First-principles data

| Formula | Space group | Theory | Result |
|---|---|---|---|
| monoclinic ordered Sn$_{0.2}$Ge$_{0.6}$Si$_{0.2}$ | Cm | r2SCANh | calculated least direct gap 1.19 eV; calculated band gap with spin-orbit coupling 1.12 eV; density 4.93 g/cm³; energy above competing phases 49 meV/atom |
| orthorhombic Mo$_{3}$CoPt$_{2}$ | Pmma | PBEsol | volume 14.1 Å³/atom |
| Sc4Se3S3 | P21/m | r2SCAN+rVV10 | formation energy -2.02 eV/atom |
| monoclinic KBa$_{3}$BiTe$_{2}$ | Cc | r2SCAN | bulk modulus 25 GPa |